Task: estimate the DFT (r2SCAN) result for the (114) surface of ScFe2Co4Pt9 (P4/mmm).
Answer: surface energy 1.84 J/m²